Task: estimate the DFT (r2SCAN) result for an O atom (neighbours Ga at 1.85 Å (which has 4 O), Zn at 1.95 Å (4 O), Zn at 2.09 Å (4 O); H at 1.96 Å; 1.96 Å from the defect) at interstitial H (charge 0; as H on metal; nearest metals Zn at 1.7 Å, Ga at 2.4 Å, In at 2.7 Å, Zn at 2.8 Å and Ga at 2.9 Å) in amorphous InGaZnO4 (remark: a learned potential made the glass; the structure isn't a minimum in HSE06; this form is never the stable one in HSE06).
Answer: ¹⁷O isotropic hyperfine coupling constant -66.0 MHz, oxygen-17 principal hyperfine parameter A of smallest magnitude -42.0 MHz, ¹⁷O HFC tensor principal value of intermediate magnitude -43.0 MHz and principal value of A(¹⁷O) with the largest magnitude -113 MHz